Simulation summary

Q: What does HSE06 + SOC give for the MgSe–GaAs heterointerface, pseudomorphic on MgS₀.₅Se₀.₅(110) (remark: this method failed a lab check: barrier for electrons)?
A: The conduction-band edge of GaAs above that of MgSe is -0.765 eV.

Q: What does r2SCAN+rVV10 give for the RuAl(100)/CuFeO₂(01-12) interface (remark: this method failed a lab check: work of separation)?
A: The work of separation W_sep is 2.75 J/m^2.

Task: estimate the r2SCAN+rVV10 with HSE06 band edges result for Ge(111) on top of rhombohedral Al₂O₃(0001).
Answer: valence-band edge of Ge above that of Al₂O₃ 3.88 eV and conduction-band edge of Ge above that of Al₂O₃ -3.64 eV
In the lab, the interface of Ge with Al2O3 shows a conduction band offset of 2.1 eV (Al2O3's edge is the higher, ALD film, internal photoemission).

Q: What does r2SCAN+rVV10 give for the Ta₂C(0001)/Li₂AgSb(110) interface?
A: The shortest nearest-neighbor distance across the interface is 2.79 angstrom and the interface dipole potential is 1.41 eV.

Q: What does r2SCAN+rVV10 with HSE06 band edges give for the Cu₂SnTe₃(010)/YCuS₂(001) interface (remark: this method failed a lab check: a barrier's change between two metals on one substrate)?
A: The E_c − E_F at the interface is 1.11 eV and the E_F − E_v at the interface is 1.54 eV.

Q: What does r2SCAN+rVV10 give for the HfTe₃(001)/Mg₂Sn(111) interface?
A: The shortest nearest-neighbor distance across the interface is 2.85 angstrom and the interface dipole potential is 1.48 eV.

Task: estimate the r2SCAN+rVV10 result for F-43m BN(110) on Pnma GeS(001), fit 3.
Answer: work of separation W_sep 0.539 J/m^2, shortest nearest-neighbor distance across the interface 2.17 angstrom and interface dipole potential 0.798 eV

Q: What does r2SCAN+rVV10 with HSE06 band edges give for a Mg(OH)₂/GeS van der Waals heterostructure (remark: this method failed a lab check: barrier for holes)?
A: The valence-band edge of GeS above that of Mg(OH)₂ is 0.300 eV.

Task: estimate the r2SCAN+rVV10 result for the NbP(103)/Lu₂O₃(110) interface.
Answer: shortest nearest-neighbor distance across the interface 2.07 angstrom and interface dipole potential 2.33 eV

Q: What does r2SCAN+rVV10 with HSE06 band edges give for the Os(0001)/LiH(100) interface, coincidence cell 2 (remark: this method failed a lab check: a barrier's change between two metals on one substrate)?
A: The E_c − E_F at the interface is -0.0517 eV and the E_F − E_v at the interface is 4.01 eV.

Q: What does r2SCAN+rVV10 with HSE06 band edges give for Bi₂GeTe₄(0001) on top of GeS(100)?
A: The valence-band edge of Bi₂GeTe₄ above that of GeS is 0.0346 eV and the conduction-band edge of Bi₂GeTe₄ above that of GeS is -1.31 eV.

Q: What does dielectric-dependent PBE0 give for an amorphous AlScO₃/4H-SiC gate stack (remark: a learned potential made the glass)?
A: The calculated electronic band gap of the insulating layer is 6.53 eV.